Calculated properties

formula & space group & system & theory & remark & result \\
\hline
tetragonal Bi1 O1 Sb1 Sr4 & I4mm, tetragonal & in the Ba4SbBiO lattice & DFT-r2SCAN & - & theoretical energy gap 1.2 eV \\
tetragonal Au2 Ga1 Sr1 Zn1 & I-4m2, tetragonal & - & DFT-PBEsol & - & C33 98.55 GPa; C44 25.20 GPa; intraband plasma frequency ω_p (isotropic average) 5.660 eV; ħω_p,ab 6.305 eV; Drude ħω_p (c-axis component) 4.073 eV; direction-averaged ρλ 11.91 10⁻¹⁶ Ω m² \\
orthorhombic C1 Nb2 Si1 & Imm2, orthorhombic & - & DFT-PBEsol & - & shear modulus (VRH average) 90.04 GPa; Young's modulus (Voigt–Reuss–Hill average) 240.3 GPa; Voigt-Reuss-Hill Poisson ratio ν_VRH 0.334; polycrystalline longitudinal sound velocity 7.062 km/s; polycrystalline transverse sound velocity 3.523 km/s; θ_D from the mean sound velocity 501.4 K \\
triclinic Br4 Cl2 Li2 Re1 & P-1, triclinic & - & DFT-HSE06 & not the ground state & largest single-site spin moment (m_max) 2.159 μ_B \\
monoclinic Ga1 In1 Se2 & C2/c, monoclinic & - & DFT-PBEsol & - & formation energy -0.5 eV atom⁻¹ \\
monoclinic Mo5 Sc1 & C2/m, monoclinic & under biaxial strain of -1.5% in the (001) plane & DFT-r2SCAN & - & cell volume per atom 16 Å³/atom \\
NbRuSi & I4mm & - & DFT-PBEsol & - & θ_D from the mean sound velocity 482.4 K \\
CsIn4I5 & I4/m & - & DFT-PBEsol & - & frequency of the lowest Γ-point optical mode (negative values denote imaginary frequencies) 12.23 cm⁻¹; mean electronic dielectric constant ε_∞ 6.524; long-wavelength index of refraction (isotropic average) 2.554 \\
tetragonal Co1 Ni8 & I4/mmm, tetragonal & - & DFT-r2SCAN & - & cell length a 7.371 Å; lattice constant c 3.490 Å; calculated density 9.255 g/cm3; average nearest-neighbor distance 2.443 Å \\
LiBeP & P-6m2 & - & DFT-PBEsol & - & D(E) averaged from about 0.2 eV below to about 0.2 eV above E_F 0.133 states/eV per atom; shear modulus (VRH average) 26.68 GPa; Young's modulus (Voigt–Reuss–Hill average) 68.89 GPa; C11 209.2 GPa; C12 63.30 GPa; C13 1.83 GPa \\
trigonal As1 Be2 Na2 Sb1 & P-3m1, trigonal & (2,2) superlattice & DFT-PBEsol & - & formation energy -0.2 eV atom⁻¹ \\
tetragonal La1 Mg1 Sn1 & I4/mmm, tetragonal & - & DFT-r2SCAN & without LO-TO splitting & ω_max(Γ) 223 cm⁻¹ \\